Simulation summary

According to r2SCAN+rVV10, BaAlPbH (P3m1) has a m$_{h}$* (ab plane) of 0.14 m_e and a hole effective mass along the c axis of 0.87 m_e. According to DFT (r2SCAN), TlAs$_{3}$O$_{8}$ (P$\bar{3}$) has a m$_{h}$* (ab plane) of 3.6 m_e and a hole effective mass along the c axis of 3.5 m_e. At the r2SCAN+rVV10 level, RbMgAlSb$_{2}$ (C2/m) shows a hole effective mass along [010] of 0.22 m_e, a m$_{h}$* (6° from c*) of 6.6 m_e and a m$_{h}$* (6° from a) of 11 m_e. According to r2SCAN+U+rVV10, LiAgMnI$_{4}$ (I$\bar{4}$) has a m$_{h}$* (ab plane) of 1.3 m_e and a hole effective mass along the c axis of 1.3 m_e.